With LDA, we obtain for the (110) surface of Mo2Co2Ni [I4/mmm] (7.4 Å film) a work function Φ of 4.42 eV. With MACE-MPA-0 (machine-learned potential), we obtain for orthorhombic ZrSi<sub>2</sub>O<sub>6</sub> [C222, #21] a formation energy of -3.01 eV per atom. Calculations on hcp Cd [P6<sub>3</sub>/mmc, #194] with PBE yield an average DOS within approximately ±0.2 eV of the Fermi level of 0.286 states/eV per atom. With RPBE, we obtain for the (110) surface of InN [F-43m] (3.6 Å film) (remark: doubtful: it includes the strain energy of another functional's geometry) a surface energy of 0.91 J/m^2. With SevenNet-l3i5+D3(BJ) (machine-learned potential), we obtain for neutral hafnium on the zirconium site (HfZr) (8-fold site) in tetragonal ordered Hf<sub>0.25</sub>Zr<sub>0.5</sub>Ti<sub>0.25</sub>O<sub>2</sub> [I-4, #82] (24-atom cell, μ<sub>i</sub> = μ<sub>i</sub>(pure element)) a formation energy of -0.57 eV. Calculations on a neutral interstitial helium atom (He<sub>i</sub>) in cubic ordered In<sub>0.75</sub>Ga<sub>0.25</sub>P [P-43m, #215] (32-atom supercell) with r2SCAN yield a maximum atomic displacement in the host lattice of 0.028 Å. Calculations on a (110) film of CoTi (about 12 Å thick, with Pt for the outermost Ti) with PBEsol yield a work function Φ of 5.02 eV. Calculations on orthorhombic PbSnF<sub>4</sub> [C222<sub>1</sub>, #20] with PBEsol yield a lattice constant a of 7.172 Å, a b-axis lattice constant of 7.278 Å and a length of lattice vector c of 8.067 Å. With PBE, we obtain for monoclinic RuPt [C2/m, #12] (remark: doubtful: it includes the strain energy of another functional's geometry) a ΔH<sub>mix</sub> from the P63/mmc end members Ru and Pt of 52.82 meV per atom. Calculations on the (010) facet of orthorhombic Co<sub>2</sub>Ge [Pnma, #62] (5.7 Å thick film) with PBEsol yield a mean nearest-neighbour distance of 2.379 Å, a film thickness (nucleus to nucleus) of 4.229 Å and a shortest nearest-neighbor distance of 2.364 Å. With PBEsol, we obtain for Sn2PbS2Se [Cmcm] (remark: doubtful: the cell and its end members may not have kept one structure) a mixing enthalpy with respect to I4/mmm Pb<sub>3</sub>S<sub>2</sub>Se and I4/mmm Sn<sub>3</sub>S<sub>2</sub>Se of -0.615 meV per atom. With PET-OMAD-S (machine-learned potential), we obtain for a neutral vacant tin site (VSn) in rhombohedral Au<sub>5</sub>CuSn<sub>6</sub> [R-3, #148] (24-atom cell, μ<sub>i</sub> = μ<sub>i</sub>(pure element)) a formation energy of 1.45 eV. Calculations on the (11-20) facet of rhombohedral HfSiC<sub>2</sub> [R3m, #160] (6.6 Å thick film) with PBEsol yield an ionisation energy of 3.87 eV. With PBEsol, we obtain for θ-Al<sub>2</sub>Cu an average DOS within approximately ±0.2 eV of the Fermi level of 0.349 states/eV per atom. Calculations on a neutral P vacancy in SrCuP [P63/mmc] (24-atom cell) with PBE yield an average DOS within approximately ±0.4 eV of the Fermi level of 0.250 states/eV per atom. With PET-OMat-S (machine-learned potential), we obtain for the (100) facet of orthorhombic AuCuSn<sub>8</sub> [C222, #21] (9.7 Å thick film) a surface energy of 0.47 J/m^2. With PBE, we obtain for antimony at the lead position (SbPb) in rhombohedral PbSnTe<sub>2</sub> [R-3m, #166] (14.3% Sb substitution) a lattice constant a of 4.573 Å, a length of lattice vector c of 22.65 Å, an average bond length at the dopant site (6 nearest neighbors) of 3.145 Å and a volumetric strain based on volume per atom of 0.042 %. Calculations on the (110) facet of tetragonal CsTlClBr [P4mm, #99] (10.3 Å thick film) with PET-OMAD-S (machine-learned potential) yield a surface energy of 0.08 J/m^2. With PET-MAD-S 1.6 (machine-learned potential), we obtain for trigonal TaNbC [P31m, #157] an isotropic shear modulus μ (Hill approximation) of 105.8 GPa, a Hill Young's modulus E<sub>H</sub> of 276.7 GPa, a single-crystal elastic constant C11 of 372.4 GPa, a single-crystal elastic constant C12 of 175.4 GPa, a single-crystal elastic constant C13 of 172.2 GPa and a single-crystal elastic constant C33 of 378.4 GPa. With WC, we obtain for L12 PrPt<sub>3</sub> an average DOS within approximately ±0.2 eV of the Fermi level of 2.011 states/eV per atom, a mean magnitude of the group velocity on the Fermi surface of 1.148 10⁵ m/s, a spin polarization near the Fermi level of 84.76 % and a maximum spin magnetic moment on a single atom of 1.592 μB. With PBEsol, we obtain for a neutral vacant silicon site (VSi) (next to 4 Ge) in trigonal Si<sub>3</sub>CGe<sub>2</sub> [P3m1, #156] (24-atom supercell) an average DOS within approximately ±0.4 eV of the Fermi level of 0.233 states/eV per atom. Calculations on Ag2In2Te3Se [Fmm2] with PBEsol yield an isotropic shear modulus μ (Hill approximation) of 13.95 GPa, a Hill Young's modulus E<sub>H</sub> of 38.07 GPa, a maximum phonon frequency at Γ (simulation cell) of 187.1 1/cm, a mixing enthalpy with respect to P-4m2 AgInTe<sub>2</sub> and P-4m2 AgInSe<sub>2</sub> of 5.619 meV per atom, a Poisson's ratio (Hill) of 0.364 and a polycrystalline longitudinal sound velocity of 3.306 km s⁻¹. With PBEsol, we obtain for Rh3Al [P63/mmc] an average DOS within approximately ±0.4 eV of the Fermi level of 0.987 states/eV per atom. When SiO2 (amorphous) is measured, the ionisation energy is 9.4 eV. Calculations on the (110) surface of SiO2 [I-4] (6.3 Å film) with PBE0@PBE yield an ionisation energy of 9.94 eV.